## clean Cu(111), reaction Hf(NEtMe)4 → Hf(NEtMe)3* + NEtMe* (Hf(NEtMe)4 = tetrakis(ethylmethylamido)hafnium) at a full inhibitor layer of acetylacetone (enol) (bound by Hacac → C5H7O2* + ½ H2; 2.7 per nm²), surface cell area 1.48 nm²
r²SCAN+rVV10 results
remark: the inhibitors move aside, over an unknown barrier
reacting Hf-N distance at the transition state: 3.06 Å
reacting N-Cu distance at the transition state: 2.05 Å

## reaction cyclo[CH(SiCl)CHCHCHCH]* → cyclo[CH(Si)CHCHCHCH]* + Cl* on Si-terminated NbSi2(10-12)
optB88-vdW//rev-vdW-DF2 results
remark: the same calculation in rev-vdW-DF2 missed its lab check; the barrier may be too low, as DFT didn't follow the whole path
activation barrier from the adsorbed reactant: 0.50 eV

## non-crystalline Ta2O5 with 4.7 surface OH groups per square nanometer, reaction [C2H3O2]* + MoCl5 → Cl* + [C2H3O2]MoCl4* at a full inhibitor layer of acetic acid (bound by AcOH + OH* → C2H3O2* + H2O; 3.9 per nm²), surface cell area 1.27 nm²
rev-vdW-DF2//r²SCAN+rVV10 results
remark: not checked against measurements; from a constrained structure, not a true saddle; one patch of a glass that a learned potential made; the slab has a lower form
transition-state energy (relative to the separated reactants): -0.64 eV
activation barrier (from the adsorbed state): 0.63 eV

## diamond cubic Si, interstitial Ga atom, in the energetically most favorable arrangement on its migration route
HSE results
remark: the same calculation in r2SCAN missed its lab check
isotropic principal value of the elastic dipole (positive if it expands the crystal) (charge +1, Fermi level at the valence band top): 9.1 eV